Na4RhH5 in I4/m, tetragonal, (310) facet by r2SCAN+rVV10 (remark: perhaps lowered by a distortion) -> γ_surf 0.40 J/m²
BaY2Hf4Se12 in P-31m, trigonal by r2SCAN+rVV10 -> cell volume per atom 28.8 Å³/atom
VW4Ge3 in I4/mcm, tetragonal, (110) facet by r²SCAN -> γ_surf 1.56 J/m²
Be2GaSi2N5 in Cc, monoclinic by LAK -> computed E_g^dir 5.80 eV